Sb2SeS2 (space group R3m) was studied in r2SCAN+rVV10, where its density equals 5.09 g/cm³, its energy above competing phases equals 50 meV/atom and its cohesive energy equals 3.15 eV/atom.